Nb5Te4 [I4/m], Al substituting for Nb (7-fold site), 6.67% Al by PBEsol (remark: doubtful: it relaxed to a cell whose proportions differ from the given one's by over 8%) → density of states within about 0.4 eV of the Fermi energy 0.603 states/eV per atom
TaIrSi [F-43m], Ru substituting for Ir, 1 in 16 by HSE06 (remark: doubtful: it includes the strain energy of another functional's geometry) → substitution energy E_sub 1.75 eV
CaN6 [Fddd] by r2SCAN → Voigt–Reuss–Hill shear modulus 26.11 GPa, VRH Young's modulus 67.12 GPa, Poisson's ratio (Hill) 0.285, polycrystalline longitudinal sound velocity 6.239 km/s, transverse acoustic velocity vT in polycrystalline form 3.418 km/s, elastic-constant Debye temperature TD 480.4 K
Hf₂ZrW₃N₆ [No. 143] by PET-MAD-S 1.6 (machine-learned potential) → Voigt–Reuss–Hill shear modulus 154.8 GPa, VRH Young's modulus 393.0 GPa, Γ-point frequency of the computational cell's topmost phonon branch 708.4 cm-1, mixing energy relative to HfWN₂ and ZrWN₂ in the P6̄ structure 1.766 meV atom⁻¹, Poisson's ratio (Hill) 0.269, polycrystalline longitudinal sound velocity 6.166 km/s
pseudobrookite Sc₂TiO₅ by HSE06 → average volume per atom 12.4 Å³ per atom
Ca2W2N5 [C2/m], (001) surface, 22.8 Å film by HSE06 → E_vac − EF 2.69 eV
MgZn2 [C2/c], (001) surface, 7.2 Å film by r2SCAN → mean nearest-neighbor separation 2.733 Å, distance between the top and bottom atomic planes of the slab 5.289 Å, minimum interatomic distance 2.714 Å
InGa₅P₆ [No. 25], neutral In on the Ga site (In(Ga)) (site 2 of 3), 24-atom host supercell by r2SCAN → mean radial displacement of the defect's first coordination shell (positive outward) 0.135 Å, max. displacement of host atoms 0.148 Å
Rh4CoNi4 [I4/mmm], (110) surface, 10.8 Å film by TM (remark: doubtful: it includes the strain energy of another functional's geometry) → surface energy γ 2.80 J m⁻²
In₄Al₃As₆Sb [No. 8] by HISS → theoretical largest Eg near the Fermi energy 1.163 eV, theoretical HOMO-LUMO gap 1.163 eV
Ru₂Zn₁₁In [No. 1], pair in the close arrangement by r2SCAN → minimum distance between the two indium atoms 2.896 Å
NpOSe [No. 129], As dopant on a Se site (As(Se)), substituted fraction x = 1/8 by PBEsol (remark: doubtful) → density of states within about 0.4 eV of the Fermi energy 1.731 states/eV per atom, DOS spin polarization near EF 92.79 %
PdP2S6 [C2], sheet, 1 layer by rVV10 → IP 6.30 eV
chalcopyrite MgSiP₂ by HSE06 → Voigt–Reuss–Hill shear modulus 38.20 GPa, VRH Young's modulus 98.94 GPa, C11 131.6 GPa, C12 55.70 GPa, C13 67.17 GPa, C33 89.90 GPa
VSnS₄ [No. 13], two-dimensional crystal, 2-layer by rVV10 → IP 6.07 eV
Nb₄SiBi₂ [No. 140], (100) surface, 10.5 Å slab by r2SCAN+SOC (remark: doubtful: it includes the strain energy of another functional's geometry) → surface energy γ 1.32 J m⁻²